Calculated properties

- dried non-crystalline SiO2 featuring exposed, strained Si sites and free OH groups at an areal density of 1.4 nm⁻², reaction PH2(tBu) → PH(tBu)* + H* (opening one of the surface's Si-O bonds; PH2(tBu) = (tert-butyl)phosphine), 1.45 nm² cell, gas at 10 Pa: transition-state theory on rev-vdW-DF2//r2SCAN+rVV10 (remark: this method missed its lab check on sticking probabilities; one patch of a glass that a learned potential made; the product can fall back, so it assumes a further step that takes 1 s; the slab has a lower form; with estimated vibrations) log10(net TOF / s⁻¹) at 150 °C, without competing reactions -7.1, log10(net TOF / s⁻¹) at 250 °C, without competing reactions -8.2, log10(net TOF / s⁻¹) at 350 °C, without competing reactions -9.0, log10(net TOF / s⁻¹) at 450 °C, without competing reactions -9.5
- amorphous Si3N4 with 4.3 NH2 and 4.3 NH per nm², reaction [C5H7O2]* + MoOF4 → F* + [C5H7O2]MoOF3 at a full inhibitor layer of acetylacetone (enol) (bound by Hacac + NH2* → C5H7O2* + NH3; 3.4 per nm²), 1.16 nm² cell, gas at 10 Pa: transition-state theory on rev-vdW-DF2//r2SCAN+rVV10 (remark: not checked against measurements; its edge-sharing tetrahedra may be unusually reactive; one patch of a glass that a learned potential made; the slab has a lower form; with estimated vibrations) log10(net TOF / s⁻¹) at 250 °C, without competing reactions -20.2, log10(net TOF / s⁻¹) at 400 °C, without competing reactions -15.4, log10(net TOF / s⁻¹) at 550 °C, without competing reactions -12.4